Simulation summary

According to LDA, trigonal Co₂Ge₂Pb [P3̄m1] has a mean atomic volume of 15 A^3/atom.
At the HISS level, rhombohedral GaIn₃N₅Sc [R3m] (biaxially strained by -0.75% in the (0001) plane) shows a calculated energy gap of 2.2 eV.